Computed values

* La3In2Ge (P-3m1), (10-10) surface, 9.3 Å film: DFT (PBEsol) surface energy 0.97 J/m2
* Ru3 Sc1 Ti2(101) surface (P4/mmm), film 11.7 angstroms in thickness: HSE06 hybrid DFT (remark: doubtful: it includes the strain energy of another functional's geometry) surface energy 2.78 J/m2